Computed values

We ran DFT-LDA on an iron dopant on a vanadium site in zircon-type VScO4 (25% Fe-doped) and found that its net spin magnetisation per cell is 3 μ_B and its largest atomic spin magnetic moment is 2.059 μ_B. We ran rVV10 on a neutral O vacancy in MnC6N6H8O2 [C2/m] (46-atom cell) and found that its net spin magnetisation per cell is 10 μ_B and its largest atomic spin magnetic moment is 4.287 μ_B. When a molybdenum dopant on a ruthenium site in AlCuRu [F-43m] (6.25% Mo-doped) is calculated with GGA-PBEsol (remark: doubtful: the moment doesn't fit the electron count, so bands are partly filled on this k-mesh), the net spin magnetisation per cell is 0.889 μ_B and the largest atomic spin magnetic moment is 0.297 μ_B. We ran mBEEF on an iron dopant on an indium site (site 3 of 4) in In4NP2As [P1] (1 out of 16) (remark: doubtful: the moment doesn't fit the electron count, so bands are partly filled on this k-mesh) and found that its net spin magnetisation per cell is 4.89 μ_B and its largest atomic spin magnetic moment is 3.741 μ_B.